Computed values

Compound & Space group & Case & Functional & Remark & Conduction-band effective mass [m₀] \\
\hline
tetragonal GeSi$_4$C$_5$ & I$\bar{4}$ & - & GGA-PBEsol & doubtful & 0.30 \\
monoclinic SnGe$_3$Si$_2$N$_8$ & Pm & strained +2.25% in shear between [001] and [010] & GGA-PBEsol & - & 0.31 \\
AuCl & - & sheet, -1% biaxial strain in its plane & PBE+D3 & - & 2.57 \\
orthorhombic Na$_2$SiO$_3$ & Cmc2$_1$ & +2% biaxial strain parallel to (010) & WC & - & 0.47 \\
hexagonal ScN & P6$_3$/mmc & strained +2.25% in shear between [0001] and [1$\bar{1}$00] & LDA & doubtful: the gap is so narrow that the bands may be inverted & 0.31 \\
SnS$_2$ & - & 2D slab, in-plane strain: +1.5%, biaxial & rSCAN & - & 0.39 \\
monoclinic InGa$_3$P$_4$ & Cm & ε$_{biax}$ = +3.6% in the (100) plane, all other strains zero & LDA & - & 0.07 \\
cubic Gd$_3$YNi$_4$Sb$_4$ & P$\bar{4}$3m & pressure: 12 GPa & r²SCAN & - & 0.77 \\
2H-WSe2 & P63/mmc & - & r²SCAN & - & 0.48 \\
Al6WO12 & R-3 & - & MS2 & doubtful & 6.38 \\
HfO2 & Pbcn & - & GGA-PBEsol & - & 0.95 \\
orthorhombic BrF$_3$ & Cmc2$_1$ & +3% [001] uniaxial strain, lateral dimensions fixed & r²SCAN & - & 1.61 \\
Cu3NbSe2S2 & Cmm2 & +0.5% biaxial strain in the (001) plane & LDA & doubtful & 1.08 \\
tetragonal BaSrTi$_2$O$_6$ & P4/mmm & - & WC & - & 0.55 \\
Pb2HfZrO6 & P4mm & - & LDA & - & 0.32 \\
Pb2HfTiO6 & P4mm & -1.6% biaxial strain in the (110) plane & GGA-PBEsol & doubtful & 0.91 \\